Formula; Symmetry; System; Theory; Remark; E_surf [J/m²]
NbGeCSi(112̄0) surface; P3m1; 7.3-Å-thick slab; r2SCAN; doubtful: it includes the strain energy of another functional's geometry; 1.13
rock salt scandium mononitride(001) surface; Fm3̄m; 6.8-Å-thick slab; PBE; -; 1.19
HfZrO4; P21; (001) surface, 10.5 Å film; PBEsol; -; 2.61
Mg2MnB6; C2/m; (001) surface, 12.3 Å film; PBEsol; -; 1.96